Compound & Space group & Case & Theory & Remark & Result \\
\hline
gaseous Ir(SiH3)(CO)2 & - & name: dicarbonyl(silyl)iridium & G0W0@ωB97X-D3(BJ)//ωB97X-D3(BJ) & not checked against measurements & ionization energy of occupied level 1, counted from the highest, degenerate levels grouped 8.4 eV; ionization energy of occupied level 2, counted from the highest, degenerate levels grouped 8.8 eV; ionization energy of occupied level 3, counted from the highest, degenerate levels grouped 9.3 eV; ionization energy of occupied level 4, counted from the highest, degenerate levels grouped 10.1 eV; ionization energy of occupied level 5, counted from the highest, degenerate levels grouped 11.0 eV; ionization energy of occupied level 6, counted from the highest, degenerate levels grouped 12.3 eV \\
hydroxylated monoclinic HfO$_2$(001) surface carrying 7.6 bridging OH per nm² & - & ordered monolayer of the silanetriol C8H20O3Si (O-H* + R-Si(OH)3 → O-Si(OH)2R* + H2O, R = octyl), 3.79 molecules per nm², 1 per cell & rev-vdW-DF2 & not checked against measurements; the silanes aren't cross-linked & monolayer formation energy per molecule from the uncoated substrate and the vapor (negative values favorable) -1.64 eV; monolayer formation energy per unit area from the uncoated surface and the gas (negative if favourable) -6.2 eV/nm² \\
bare MgO(100) & - & band of the rock of CH3 bonded to N (the 2nd highest in wavenumber of 3 such; one mode per cell) at the reacting site after the step SiMe3(NMe2) → SiMe3* + NMe2*, 1.4 nm² cell & HSE06-D3(BJ) & not checked against measurements; the product may have lower forms & per-cell infrared absorption intensity for light polarized normal to the surface 7.1 km/mol \\
amorphous In-Ga-O with In:Ga = 2:1 & - & O atom (bonded to 2 In and 1 Ga; 2.48 Å from the defect) at interstitial H (charge -1; as a hydroxyl; nearest metals In at 2.4 Å, In at 2.5 Å, In at 2.5 Å, In at 2.9 Å and Ga at 3.2 Å) & DFT (r2SCAN) & such values missed their lab check; a learned potential made the glass; it may ionize in a larger cell; metals trap two of the electrons, and in HSE06 such forms are almost never as stable as charge +1; includes a lasting rearrangement of the glass & ¹⁷O quadrupolar coupling constant C_Q 5.69 MHz; EFG asymmetry parameter η 0.75 \\
Ti(CH$_3$)Cl$_3$ + (CH$_3$)$_3$CNH$_2$ → Ti((CH$_3$)$_3$CNH)Cl$_3$ + CH$_4$ (protonolysis, gas phase) & - & - & ωB97M-V//ωB97X-D3(BJ) & - & Eckart tunnelling factor κ at 100 °C for the highest TS 8.4; Eckart tunnelling factor κ at 200 °C for the highest TS 3.2; Eckart tunnelling factor κ at 300 °C for the highest TS 2.1; Eckart tunnelling factor κ at 400 °C for the highest TS 1.7 \\
Ru(chd)(CO)3 adsorbed on Al/Ru-terminated RuAl(110) & - & chd: 1,3-cyclohexadiene & optB88-vdW//rev-vdW-DF2 & the same calculation in rev-vdW-DF2 missed its lab check & adsorption energy E$_{ads}$ (negative = bound) -3.54 eV; E$_{form}$ using solid Ru and CH$_4$, H$_2$O and H$_2$ gases as references 8.15 eV \\
adsorbate-free RuO$_2$(110) & - & ordered monolayer of the thiol C12H26S (R-SH → RS* + H*, R = dodecyl, H* on a surface anion), 3.4 molecules per nm², 2 per cell & rev-vdW-DF2 & this kind of calculation missed its lab check; r2SCAN+rVV10's magnetism here may be an artefact; without spin, though the layer may be magnetic & monolayer height, measured from the uncoated surface's highest atom to the molecules' highest atom with H omitted 10.5 Å \\
monoclinic WO$_3$ & P2$_1$/c & Pt substitutional on W (PtW) & r2SCAN with HSE06 band edges & spin-orbit coupling matters here, and is left out; a charge may not be stable; less sure for a partly filled d or f shell; the host's gap is unsure & (+/0) charge transition level above the VBM 1.03 eV; (+/0) charge transition level below the CBM 2.08 eV \\
tetragonal NbAl$_3$ & I4/mmm & vacancy-mediated migration of W, starting from W on Al's site and a vacancy of Al, whose lowest pair has W moved to Nb's site & PBEsol on r2SCAN geometries & the same calculation in r2SCAN missed its lab check; an upper bound & activation energy for diffusion with a frozen-in vacancy concentration 0.57 eV \\
diamond cubic Si & Fd-3m & C–C defect pair (CSi–CSi), net spin 1 μB at charge -1 and 0 μB at charge -2 & DFT (r2SCAN) & the pair isn't bound at some charges & generalised configuration coordinate offset ΔQ between the -1 and -2 charge states 0.80 amu^½ Å; largest shift in atomic position between the relaxed -1 and -2 charge states 0.09 Å \\
the gas-phase dissociative ionization e⁻ + Co(NH2)(cod) → Co(cod)⁺ + NH2 + 2 e⁻ & - & cod: 1,5-cyclooctadiene & PBE0-D3(BJ)//ωB97X-D3(BJ) & not checked against measurements & thermochemical threshold at 0 K 8.46 eV \\
V_O defect in the interface region of a-La$_2$O$_3$ on a-HfO$_2$ & - & 5.7 Å into the amorphous La2O3 from interface 1, at a site bonded to 4 La & hybrid DFT (HSE06) & one site in one model; a metastable level; the glass itself may hold the carrier; a lower electronic state wasn't relaxed; not converged with the cell's size; this method missed its lab check & (0/-1) charge transition level above the a-La$_2$O$_3$ VBM 4.10 eV; conduction band minimum of amorphous La$_2$O$_3$ minus the (0/-1) charge transition level 0.62 eV; (0/-1) charge transition level above the a-HfO$_2$ VBM 4.81 eV; conduction band minimum of amorphous HfO$_2$ minus the (0/-1) charge transition level 0.74 eV \\
hydroxylated (111)-oriented slab of bixbyite Y$_2$O$_3$ with 3.1 bridged OH groups per nm² & - & Ti atom (in Cl3Ti; bonded to 3 Cl, and to 2 O of the surface) of the adsorbed product of the step O-H* + TiCl4 → O-TiCl3* + HCl, coverage 0.52 per nm² & r2SCAN+rVV10 & the product may have lower forms & shortest Ti–Cl bond 2.29 Å; maximum Ti–Cl bond length 2.58 Å; minimum Ti–O bond distance to the substrate 1.67 Å; longest Ti–O(surf) bond length 1.86 Å; height h above the top non-H atom of the adsorbate-free slab 0.8 Å \\
cubic MgZn$_7$Se$_8$ & F-43m & Bi substitutional on Zn (BiZn), an ordered alloy, on the 4b site with 4 Se neighbours at a mean 2.47 Å & DD-RSH-CAM & a lower state may be missing; a further charge may be stable & lowest stable net charge -1 e \\
zinc-blende InP & F-43m & B–H defect pair (B$_{\mathrm{In}}$–H$_{\mathrm{i}}$), charge 0, spin 1/2, about C3v symmetry, nucleus: In with 4 P at 2.54 to 2.55 Å, 2.54 Å from the atom with the most spin, mean of 3 alike & PBEsol on HSE06 geometries & this charge is never the stable one & spin-up minus spin-down electron count in the atom's Voronoi cell 0.010 electrons \\
amorphous In-Ga oxide (In:Ga = 3:1) & - & O atom (bonded to 1 In and 3 Ga; 3.38 Å from the defect) at an O vacancy (charge +2; the missing O was bonded to 3 In and 1 Ga; nearest metals In at 2.0 Å, In at 2.0 Å, Ga at 2.2 Å, In at 2.6 Å and Ga at 3.7 Å) & HSE06 on r2SCAN geometries & such values missed their lab check; a learned potential made the glass & ¹⁷O quadrupolar coupling constant C_Q 3.05 MHz \\
a-In–Ga–Zn–O with cation ratio In:Ga:Zn = 4:1:1 & - & O atom (bonded to 2 In, 1 Ga and 1 Zn; 2.55 Å from the defect) at an O vacancy holding one H (charge -1; as H on metal; the missing O was bonded to 1 In and 2 Ga; nearest metals Ga at 1.6 Å, In at 1.7 Å, Ga at 2.1 Å, In at 3.5 Å and In at 3.6 Å) & LAK on r2SCAN geometries & such values missed their lab check; a learned potential made the glass; it may ionize in a larger cell; metals trap two of the electrons, and in HSE06 such forms are almost never as stable as charge +1 & ¹⁷O quadrupolar coupling constant C_Q 1.73 MHz \\
product complex of the gas-phase protolysis Ir(Me-amd)(CO)2 + HI → IrI(CO)2 + HMe-amd & - & singlet; HMe-amd: N,N'-dimethylacetamidine, Me-amd: N,N'-dimethylacetamidinate & ωB97M-V//ωB97X-D3(BJ) & not checked against measurements & enthalpy at 298 K with respect to the infinitely separated reactants -157.1 kJ mol⁻¹ \\
gaseous Rh(MeCp)Cl2 & - & - & ωB97X-D3(BJ) & - & dipole moment 8.83 D \\
β-Si3N4(0001) with 6.0 NH2 and 6.0 NH per nm² & - & O atom (in C6H14O3V; bonded to C and V; accepting an H bond from N; one of 2 alike) of the adsorbed product of the step N-H* + VO(OiPr)3 → N-VO(OiPr)2* + iPrOH, coverage 0.67 per nm² & r2SCAN+rVV10 & the product may have lower forms & oxygen–carbon bond length 1.42 Å; oxygen–vanadium bond length 1.78 Å; d(H···A) of the H-bond accepted from N 2.19 Å; height h above the top non-H atom of the adsorbate-free slab 2.0 Å \\
one Ca adatom on free-standing monolayer h-BN with a Stone-Wales defect & - & where it lands from above & r2SCAN+rVV10 & the atom heals the defect & QTAIM charge of Ca 0.81 e; Hirshfeld atomic spin moment, Ca 0.59 Bohr magnetons; total magnetic moment 0.0 Bohr magnetons; r$_{min}$(Ca–N) 2.50 Å; r$_{min}$(Ca–B) 2.50 Å \\
gaseous VI3 & - & name: vanadium triiodide & binary-encounter-Bethe (BEB) theory on G0W0 levels//ωB97X-D3(BJ) & not checked against measurements & Maxwellian-averaged ionization rate coefficient at an electron temperature of 2 eV 1e-15 m³/s; Maxwellian-averaged ionization rate coefficient at an electron temperature of 3 eV 7.4e-15 m³/s; Maxwellian-averaged ionization rate coefficient at an electron temperature of 5 eV 4.1e-14 m³/s; Maxwellian-averaged ionization rate coefficient at an electron temperature of 10 eV 1.8e-13 m³/s \\
zinc-blende SiGe & - & Sb–O defect pair (Sb$_{\mathrm{Si}}$–O$_{\mathrm{i}}$), an ordered alloy, charge -1, Cs symmetry, local vibrational mode: the 2nd highest of 8 & DFT (r2SCAN) & - & change in harmonic vibrational frequency upon ¹⁸O labeling of the ¹⁶O atom of the defect -17.0 1/cm \\
(101)-oriented alpha-cristobalite SiO$_2$ with 4.9 Q3 Si-OH surface sites per nm² & - & band of the Ge-O stretch of OH bonded to Ge (one mode per cell) at the reacting site before the step Ge-O-H* + Hf(NMe2)4 → Ge-O-Hf(NMe2)3* + HNMe2 (earlier: GeCl4 binds at O-H and loses Cl as HCl, then H2O replaces the grafted group's Cl with OH, releasing HCl (three times)), 1.6 nm² cell & rev-vdW-DF2 & such values missed their lab check in r2SCAN+rVV10 & harmonic vibrational frequency 694 1/cm \\
Si vacancy near the interface of pseudomorphic Si on Si$_{0.75}$Ge$_{0.25}$(001) & - & 7.4 Å into the Si from interface 1, at a site bonded to 4 Si, Fermi level at the VBM of Si0.75Ge0.25, against Si & hybrid DFT (HSE06) & one site in one model; not checked against measurements & E$_{form}$(q = +2) 4.45 eV; E$_{form}$(q = +1) 4.32 eV; E$_{form}$(q = 0) 4.26 eV; E$_{form}$(q = -1) 4.79 eV; E$_{form}$(q = -2) 5.56 eV \\
gaseous Ti(CH3CH2O)Cl3 & - & - & ωB97X-D3(BJ) & - & dipole moment 4.16 D \\
4H-SiC & P6$_3$mc & B–S defect pair (BC–SC), 4H polytype, charge 0, C1 but nearly Cs symmetry, atom: the defect's B, with 4 Si as neighbours & HSE06 at r2SCAN's lattice & - & ω$_E$ (stiffest axis, all other atoms clamped) 863 1/cm \\
cubic GaSb & F-43m & tellurium on the antimony sublattice at the Ga-core 90° Shockley partial dislocation, Burgers vector 1/6⟨112⟩, line along ⟨110⟩, glide plane (111), core structure: glide set, with the double-period reconstruction, one defect per 17.3 Å of line & DFT (r2SCAN) & this method missed its lab check in Si; includes the potential of a charged line, which depends on the cell & binding energy to the dislocation in charge state +1 (positive = attractive) 0.46 eV \\
β-phase ZrF$_4$(100) with a single added ZrF$_4$ unit & - & ligand transfer F* + AlCl(CH3)2 → Cl* + AlF(CH3)2, which hands Cl to the added Zr atom (originally bonded to 6 F), 1.54 nm² cell & transition-state theory on RPBE//r2SCAN+rVV10 & r2SCAN+rVV10 missed its lab check on barriers; a higher saddle may lie on the way; a lower path may exist; the products lie above the transition state; the saddle may be that of another motion & log10 of the first-order rate constant in s⁻¹ for reaction of the adsorbed reactant at 150 °C 9.1; log10 of the first-order rate constant in s⁻¹ for reaction of the adsorbed reactant at 250 °C 9.8; log10 of the first-order rate constant in s⁻¹ for reaction of the adsorbed reactant at 350 °C 10.3 \\
the reaction Zr(CH3O)* → Zr* + CH3O* on Si-terminated ZrSi2(021) (axes c < a < b) & - & - & r2SCAN+rVV10//rev-vdW-DF2 & the same calculation in rev-vdW-DF2 missed its lab check; a much lower path may exist & activation barrier relative to the adsorbed reactant 1.76 eV \\
amorphous Si2N2O with 1.7 NH2, 3.4 OH and 3.4 NH per nm² & - & etch step (*O)SiF3 + HF(g) + HF(g) → *OH + HF(g) + SiF4(g) (HF breaking the last Si-O back bond, with a second HF as the proton's relay; once the site has reacted with 2 HF; the site also has a dative bond to *NH2), at the Si that starts bonded to F at 1.64, F at 1.64, F at 1.67, N at 1.75 and O at 1.77 Å, whose 1.77 Å bond breaks, 1.18 nm² cell & r2SCAN+rVV10 & one patch of a glass that a learned potential made; one site of one small amorphous model; the reference surface relaxed to a lower form; the surface is metastable, as it has a lower form & slab HOMO energy vs. vacuum before the reaction step -6.08 eV; slab conduction band minimum (CBM) including surface states, relative to vacuum, before reaction -1.62 eV \\
NbOI$_2$-structured monolayer NbOCl$_2$ & - & at -2% strain along the metal-oxygen chain axis with the other axis held, relaxed from a polar start & DFT-PBEsol & not checked against measurements; it has no polar well & VBM energy with the top-side vacuum level set to zero -5.978 eV; CBM energy referenced to the top-surface vacuum level -5.290 eV \\